{"compound": "the reaction CCC* → C2* + C* on Si-terminated MnP-type RhSi(011) (axes b < a < c)", "method": "RPBE//rev-vdW-DF2", "remark": "not checked against measurements", "ΔrE for separately adsorbed species [eV]": 0.76}
{"compound": "the reaction cyclo[CCCHCHCH]* → CCHCHCHC* on Si-terminated NiSi2(111)", "method": "RPBE//rev-vdW-DF2", "remark": "not checked against measurements; the surface itself rearranges", "ΔrE for separately adsorbed species [eV]": 1.23}
{"compound": "MoN(CO)3* → Mo(CO)3* + N* on the Mo/N-terminated β-Mo2N(001) surface", "method": "rev-vdW-DF2", "remark": "this method puts whole depositions too far uphill", "ΔrE for separately adsorbed species [eV]": -0.26}
{"compound": "reaction cyclo[C(C(C)(CH3))CCC(C)CHCH]* → CH3C(C)C(CC)CHCHCC* on Ru(0001)", "method": "r²SCAN+rVV10//rev-vdW-DF2", "remark": "not checked against measurements", "ΔrE for separately adsorbed species [eV]": -0.28}